Calculated properties

RbCuTe (rubidium copper telluride) (P4/nmm, #129), (1 0 0) slab, 7.1 Å film; DFT-PBE; mean distance to the closest neighbouring atom 2.881 Å; vertical distance between the film's topmost and bottommost nuclei 5.336 Å; closest atom–atom distance 2.603 Å
MoSeTe (P3m1), sheet, 2 layers; rev-vdW-DF2; mean distance to the closest neighbouring atom 2.610 Å; thickness between the outermost atoms 10.11 Å; average spacing between adjacent layers 6.537 Å
tetragonal diplatinum silicide, (1 0 0) slab, 5.9 Å film; DFT-PBEsol; mean distance to the closest neighbouring atom 2.419 Å; vertical distance between the film's topmost and bottommost nuclei 3.930 Å; closest atom–atom distance 2.409 Å
hafnium(III) nitride (P63/mmc, #194), (10-10) slab, 5.4 Å film; DFT-PBEsol; mean distance to the closest neighbouring atom 2.160 Å; vertical distance between the film's topmost and bottommost nuclei 3.986 Å; closest atom–atom distance 2.140 Å
Fe4Ni, (001) film, about 7 Å thick, with W for the outermost Fe; DFT-PBE; mean distance to the closest neighbouring atom 2.482 Å; thickness between the outermost atoms 5.778 Å; substituent–host NN distance in the slab 2.523 Å
LaCuOSe (P4/nmm), (100) surface, 6.0 Å film; DFT-PBEsol; mean distance to the closest neighbouring atom 2.320 Å; vertical distance between the film's topmost and bottommost nuclei 4.358 Å; closest atom–atom distance 2.240 Å
baddeleyite titanium(IV) oxide, (0 0 1) slab, 7.5 Å film; DFT-PBE; mean distance to the closest neighbouring atom 1.834 Å; vertical distance between the film's topmost and bottommost nuclei 6.868 Å; closest atom–atom distance 1.782 Å
Ge2STe (Cm), (010) surface, 8.0 Å film; DFT-PBEsol; mean distance to the closest neighbouring atom 2.533 Å; vertical distance between the film's topmost and bottommost nuclei 6.308 Å; closest atom–atom distance 2.434 Å
alpha-lithium metaaluminate, (11-20) slab, 7.0 Å film; DFT-PBEsol; mean distance to the closest neighbouring atom 1.870 Å; vertical distance between the film's topmost and bottommost nuclei 5.619 Å; closest atom–atom distance 1.766 Å
ordered GaP0.8As0.2 (Cm, #8), (0 1 0) slab, 7.8 Å film; DFT-PBEsol; mean distance to the closest neighbouring atom 2.341 Å; vertical distance between the film's topmost and bottommost nuclei 6.482 Å; closest atom–atom distance 2.318 Å
In2BAs3 (Imm2), (100) surface, 7.8 Å film; DFT-PBEsol; mean distance to the closest neighbouring atom 2.247 Å; vertical distance between the film's topmost and bottommost nuclei 6.447 Å; closest atom–atom distance 2.024 Å
ordered Cs0.5Rb0.5Cl (P4/mmm, #123), (1 1 0) slab, 6.7 Å film; DFT-PBEsol; mean distance to the closest neighbouring atom 3.275 Å; vertical distance between the film's topmost and bottommost nuclei 3.505 Å; closest atom–atom distance 3.183 Å